{"compound": "Cu", "space_group": "Fm-3m, cubic", "system": "O on an interstitial site at the 90° (edge) 1/2⟨110⟩ dislocation, slip vector 1/2⟨110⟩ on (111), line sense along ⟨112⟩, one defect per 8.7 Å of dislocation length", "method": "GGA-PBEsol", "distance between O and its closest neighboring atom in the bulk [Å]": 1.95, "Löwdin charge of O in the bulk [e]": -1.07}
{"compound": "Mo", "space_group": "Im-3m", "system": "interstitial O at the ⟨100⟩ edge dislocation, Burgers vector ⟨100⟩, line along ⟨011⟩, glide plane (011), one defect per 8.9 Å of line", "method": "GGA-PBEsol", "distance between O and its closest neighboring atom at the core [Å]": 2.02, "q_Löwdin(O) at the dislocation core [e]": -0.54, "distance r from the core center, most stable site [Å]": 1.8, "excess Voronoi volume of its most stable site in the clean dislocation core [%]": 13.5}